Within r2SCAN+rVV10, the reaction O-H* + O-Sb(OEt)2* → (O)2Sb(OEt)* + EtOH (later ligand exchange; following O-H* + Sb(OEt)3 → O-Sb(OEt)2* + EtOH; the grafted Sb is bonded to one O of the surface) on amorphous SiO2 surface with an OH density of 4.1 nm⁻² (lateral cell area of 1.45 nm²) (remark: one patch of a glass that a learned potential made) is found to have a length of the new Sb-O bond in the product of 2.00 Å.